Calculated properties

α-cristobalite SiO2(101) with 4.9 single silanols per nm², V atom (in C6H13O3V; bonded to 3 O, and to 2 O of the surface) of the adsorbed product of the step O-VO(OiPr)2* + H → O-VO(OiPr)(OCMe2)* + H2 (earlier: VO(OiPr)3 binds at O-H and loses OiPr as iPrOH), coverage 0.61 per nm² by r²SCAN ΔSCF on r²SCAN+rVV10 geometries (remark: not checked against measurements; the product may have lower forms; about the mean of a spin-split line; less sure for a transition metal in a compound) → core-level V 2p3/2 binding-energy shift (relative to V bonded to 4 O in gaseous VO(OiPr)3) -1.09 eV, initial-state part of the V 2p3/2 shift (relative to V bonded to 4 O in gaseous VO(OiPr)3) -1.02 eV, final-state (screening) part of the V 2p3/2 shift (relative to V bonded to 4 O in gaseous VO(OiPr)3) -0.07 eV